Computed values

Task: estimate the BEEF-vdW result for Ta8CaPd7 (Amm2) (far pair).
Answer: N(E) within ~0.4 eV of EF 0.828 states/eV per atom

Task: estimate the HISS result for Cu2MgSr (P6_3/mmc).
Answer: N(E) within ~0.4 eV of EF 0.389 states/eV per atom

Task: estimate the HSE06 result for an aluminum substitutional on gallium in GaPt5Mg (P4/mmm) (1 in 4).
Answer: N(E) within ~0.4 eV of EF 0.543 states/eV per atom

Task: estimate the PBEsol result for the neutral hydrogen interstitial in A15 W3Si (Pm-3n) (32-atom cell).
Answer: N(E) within ~0.4 eV of EF 0.427 states/eV per atom

Q: What does v2-sregTM give for the neutral arsenic vacancy in SnPd2SrAs (P4/nmm) (30-atom cell)?
A: The N(E) within ~0.4 eV of EF is 0.484 states/eV per atom.

Q: What does r2SCAN+SOC give for Cd substituting for Al in Hf6PtAl2 (P-62m) (1 in 6)?
A: The N(E) within ~0.4 eV of EF is 0.846 states/eV per atom.

Task: estimate the PBEsol result for Zr2NiSi3 (Fmmm).
Answer: N(E) within ~0.4 eV of EF 0.283 states/eV per atom

Task: estimate the PBEsol result for a neutral Si-on-Pt antisite in PtNi2Si3 (R3m) (24-atom cell).
Answer: N(E) within ~0.4 eV of EF 0.377 states/eV per atom

Task: estimate the GAM result for Bi3Ba (C2/m).
Answer: N(E) within ~0.4 eV of EF 0.362 states/eV per atom

Task: estimate the r²SCAN result for Mo5Nb2Ti (I4/mmm).
Answer: N(E) within ~0.4 eV of EF 0.767 states/eV per atom

Q: What does r2SCAN+D3(BJ)-ATM+SOC give for Mg4La5Al (P4/mmm)?
A: The N(E) within ~0.4 eV of EF is 0.932 states/eV per atom.

Task: estimate the HSE06 result for a fluorine substitutional on oxygen (next to 1 Ir and 5 Li) in IrLi4O5 (I4/m) (20% F).
Answer: N(E) within ~0.4 eV of EF 0.211 states/eV per atom

Task: estimate the optB86b-vdW result for the neutral titanium vacancy (site 5 of 5) in Nb2Ti5C6N (P1) (28-atom cell).
Answer: N(E) within ~0.4 eV of EF 0.261 states/eV per atom

Q: What does HISS give for the neutral hydrogen interstitial in AlIn2N2As (P3m1) (24-atom cell)?
A: The N(E) within ~0.4 eV of EF is 0.074 states/eV per atom.

Q: What does HISS give for In4Al2N5As (Cm)?
A: The N(E) within ~0.4 eV of EF is 0.036 states/eV per atom.

Task: estimate the r²SCAN result for Sc2Zr2Fe2SiGe3 (Cm).
Answer: N(E) within ~0.4 eV of EF 0.638 states/eV per atom and formation energy referenced to the C2/m phases of ScZrFeGe2 and ScZrFeSi2 -19.52 meV/atom